ordered Ge$_{0.9}$Si$_{0.1}$ (I$\bar{4}$m2)
functional: PBE
bulk modulus: 60 GPa